| Formula | Case | Method | Remark | Result |
|---|---|---|---|---|
| HfO₂(-111) (monoclinic, clean surface) | band of the Si-O stretch of O bonded to two Hf and Si (mixed with the symmetric N-C stretch of CH3 bonded to N; one mode per cell) at the reacting site after the step SiMe2(NMe2)2 → SiMe2(NMe2)* + NMe2*, 1.3 nm² cell | DFT (PBEsol) | not checked against measurements; the product may have lower forms | infrared intensity per cell for polarization perpendicular to the surface 8.1 km/mol |
| Ge vacancy near the interface of pseudomorphic Si on Si0.75Ge0.25(001) | 7.5 Å into the Si0.75Ge0.25 from interface 1, at a site bonded to 2 Ge + 2 Si | HSE06 hybrid DFT | one site in one model; includes a wider rearrangement of the stack; this method missed its lab check | (+1/0) charge transition level above the VBM of Si₀.₇₅Ge₀.₂₅ 0.09 eV; E_CBM(Si₀.₇₅Ge₀.₂₅) − ε(+1/0) 0.92 eV; thermodynamic charge-state transition energy (+1/0) from the top of the silicon valence band 0.25 eV; CTL (+1/0) depth below the Si CBM 0.73 eV; (0/-1) charge transition level above the VBM of Si₀.₇₅Ge₀.₂₅ 0.49 eV; E_CBM(Si₀.₇₅Ge₀.₂₅) − ε(0/-1) 0.52 eV |
| α-cristobalite SiO2(101) with 4.9 single silanols per nm² | C atom (in C5H14OSbSeSi; bonded to 3 H and C) of the adsorbed product of the step O-Sb(OEt)2* + Se(SiMe3)2 → O-Sb(OEt)(Se(SiMe3))* + SiMe3(OEt) (earlier: Sb(OEt)3 binds at O-H and loses OEt as EtOH), coverage 0.61 per nm² | r²SCAN ΔSCF on r²SCAN+rVV10 geometries | its lab check passed, but had no case like this; the product may have lower forms; less sure, as electrons probably drifted into a level that the hole pulls down | C 1s binding energy (referenced to the vacuum level of the adsorbate-free surface, calibrated to one measured line) 290.26 eV |
| N₂H₄* on C₆H₆-precovered Mo(110), 1.7 C₆H₆ nm⁻² | 1.75 nm² cell | optB88-vdW//rev-vdW-DF2 | the same calculation in rev-vdW-DF2 missed its lab check on clean surfaces; the clean surface's cell may differ in width | weakening of adsorption relative to the clean surface (positive if weaker) 0.34 eV |
| Ir(111) surface with a 1/4 ML (2×2) oxygen overlayer in fcc hollow sites | surface Ir atom (bonded to O and 9 Ir, and to Cr of the adsorbate; 1.2 Å below the adsorbate-free surface's top heavy atom; one of 2 alike) beside reacted Cr(CO)6 (split into C4CrO4 (on Ir), CO2 (with O from the slab, with no bond to the surface) and CO (on Ir)), coverage 0.98 per nm² | RPBE ΔSCF on r²SCAN+rVV10 geometries | its lab check passed, but had no case like this; other products may be lower | BE(Ir 4f7/2) relative to the Fermi edge with single-line experimental calibration 60.58 eV; Ir 4f7/2 binding energy shift relative to the substrate peak -0.23 eV |
| Ru(dmpd)2/purge/H₂O/purge cycle for thermal ALD of Ru on Ru(10-11) | doses: 10 Pa for 2 s then 100 Pa for 10 s, with 5 s purges, dmpd: 2,4-dimethylpentadienyl | a mean-field microkinetic model on r²SCAN+rVV10//rev-vdW-DF2 (worse than guessing on published processes) | this model missed its lab check; the model has no sink for the precursor's carbon, so any that stays limits growth; self-limited growth, with solid C favoured | net Ru atom uptake per ALD cycle at 200 °C 0.26 atoms/nm² |
| amorphous 3:1:2 indium-gallium-zinc oxide | Ga atom (with a share of the trapped electrons; neighbours O at 1.87, 1.97 and 2.01 Å; nearest metal Zn at 2.47 Å; 4.79 Å from the defect) at interstitial H (charge -1; as a hydroxyl; nearest metals Ga at 2.3 Å, Zn at 2.6 Å, In at 2.7 Å, Ga at 2.8 Å and In at 2.8 Å) | r²SCAN ΔSCF | not checked against measurements; a learned potential made the glass; it may ionize in a larger cell; metals trap two of the electrons, and in HSE06 such forms are almost never as stable as charge +1; without the cell's charged background, about 0.2 eV higher per unit of positive charge | XPS chemical shift ΔEb of the Ga 2p level relative to its mean in the defect-free film -1.02 eV |
| the reaction Cu(iPr-amd)* → Cu* + iPr-amd* on Al-terminated θ-CuAl2(001) precovered with 16.4 H per nm² | 1.83 nm² cell, iPr-amd: N,N'-diisopropylacetamidinate | r²SCAN+rVV10//rev-vdW-DF2 | the same calculation in rev-vdW-DF2 missed its lab check on clean surfaces' barriers; the surface itself rearranges; the layer rearranges into a higher form than its reference, and a lower one may exist; may include a further rebuilding of the surface; the barrier may be far too high, as the top wasn't joined to the reactant; any barrier to entering the layer is left out; no saddle, as the path falls straight to the products | top of the proposed energy profile, with the gas-phase reactant as the zero of energy -3.51 eV |
| β-Si₃N₄(0001) with 6.0 NH₂/nm² and 6.0 NH/nm² | gain peak (mostly the twist of NH2 bonded to two Si) in the infrared difference spectrum (after less before, reacting groups only, field normal to the surface, 20 cm-1 line width) of the step N-MoF5* + N2H4 → N-MoF4(NHNH2)* + HF (earlier: MoF6 binds at N-H and loses F as HF; one surface proton had also moved), 1.5 nm² cell | r²SCAN+rVV10 | such values missed their lab check in r2SCAN+rVV10; the product may have lower forms | ω_harm 1132 cm⁻¹ |
| Pt(111)-supported Ni4 cluster | unreacted with the surface | r²SCAN+rVV10 | this method missed its lab check | energy of the heaped or upright form relative to the flat-lying form 0.90 eV |
| H–Si(111) (one Si–H bond per top-layer atom) | S atom (in SH; bonded to H, and to Si of the surface) of reacted atomic S (turned into SH (with H from the slab, on Si)), coverage 0.87 per nm² | r²SCAN ΔSCF on r²SCAN+rVV10 geometries | its lab check passed, but had no case like this; other products may be lower | S 2p3/2 binding energy (referenced to the vacuum level of the adsorbate-free surface, calibrated to one measured line) 167.25 eV |
| amorphous In-Ga oxide (In:Ga = 2:1) | O atom (bonded to 1 In and 2 Ga; 2.76 Å from the defect) at an O vacancy holding one H (charge +1; as H on metal; the missing O was bonded to 2 In and 2 Ga; nearest metals Ga at 1.8 Å, In at 2.2 Å, Ga at 2.3 Å, In at 2.4 Å and Ga at 3.4 Å) | HSE06 on r²SCAN geometries | such values missed their lab check; a learned potential made the glass; the structure isn't a minimum in HSE06 | C_Q (e²qQ/h) of ¹⁷O 6.46 MHz |